DFT results

1. CF2 on α-cristobalite SiO2(101) with 4.9 single silanols per nm², intact molecule, surface coverage 0.61 nm^-2: RPA@PBEsol//r2SCAN+rVV10 (remark: not checked against measurements; at best metastable, as a reacted form is lower in r2SCAN+rVV10) Ead (negative values indicate attraction to the surface) -0.25 eV